Computed values

crystal  symmetry  case  theory  remark  formation energy [eV per atom]
Sr5Ca3Ni2S12  R32  -  HSE06  -  -1.58
La₂PdO₂  I4/mmm, no. 139  -  MACE-MPA-0 (machine-learned potential)  -  -2.61
Ti₄N₄SO  Cm, no. 8  -  SevenNet-0 (machine-learned potential)  -  -1.57
ScTaO4  P2/m  sheet, 1 layer  r²SCAN+D3(BJ)  -  -3.21
Pd₃AuSb₈  R-3, no. 148  -  OFR2  doubtful: it includes the strain energy of another functional's geometry  -0.29
InAl₂Ga₃Te₃Se₃  Cm, no. 8  -  r²SCAN+D3(BJ)  -  -0.57
AgCd₂BSe₄  I-4, no. 82  -  PET-MAD-S 1.6 (machine-learned potential)  -  -0.43
MgSn2Sb2  Cmc21  -  r2SCAN  -  -0.02
Ta₂W₂MoS₁₀  Cm, no. 8  -  N12  doubtful: it includes the strain energy of another functional's geometry  -0.91
Rb2VSe5  C2  -  r²SCAN+rVV10  not the ground state; doubtful: it includes the strain energy of another functional's geometry  -0.90
Li₈Pb₃  C2/m, no. 12  -  SevenNet-0 (machine-learned potential)  -  -0.33
Ti₂Mo₃Si₃  Ibam, no. 72  -  r²SCAN+D3(BJ)  -  -0.66
MgGa₂Te₄  R-3m, no. 166  nanosheet, number of layers: 1  LDA  doubtful: it includes the strain energy of another functional's geometry  -0.39
Mn₂Al₅Cd₇  C2, no. 5  -  PBEsol  -  0.10
RuCoAl  Cmcm, no. 63  -  PET-OMat-S (machine-learned potential)  -  -0.20
In₇GaSe₅S₃  P3m1, no. 156  -  rVV10  -  -0.52
Sc₂Zn₂O₅  P-3m1, no. 164  -  HSE06  -  -2.58
Co₂AsTe₂  P6₃/mmc, no. 194  -  HSE06+D3(BJ)  doubtful: it includes the strain energy of another functional's geometry  -0.22
Au₃O₄  P2₁/c, no. 14  -  r2SCAN  -  -0.09
SrYO₄  C2/m, no. 12  -  r2SCAN  -  -2.52
Pt3Cu4  I4/mmm  -  r²SCAN+SOC  doubtful: it includes the strain energy of another functional's geometry  -0.11
Sr2AuBi  Fm-3m  -  PET-OMAD-S (machine-learned potential)  -  -0.84
Ag₂CuAsO₄  P1, no. 1  -  MACE-MPA-0 (machine-learned potential)  -  -0.78
Pt₃Ni₄Al₇  P4/mmm, no. 123  -  AM05  -  -0.79
Ti2ZrMoSe8  C2/m  -  HSE06  doubtful: it includes the strain energy of another functional's geometry  -1.11
MgZnPb6S8  P-1  -  SOGGA  doubtful: it includes the strain energy of another functional's geometry  -0.59
AsP3  Cm  sheet, 1 layer  rVV10  -  0.16
Y2Pt4AgAl3  P-4m2  -  SCAN+rVV10  doubtful: it includes the strain energy of another functional's geometry  -1.19
Cs₂Cu₂Cd₂Se₃S  Cm, no. 8  -  HSE06  -  -0.85
Sc3Ag3Te2Se4  C2/m  -  PBEsol  -  -0.98
VWSi₄  P4/mmm, no. 123  -  LDA  doubtful: it includes the strain energy of another functional's geometry  -0.48
Cs₂Rb₂KNaAs₂  P3m1, no. 156  -  r2SCAN  -  -0.44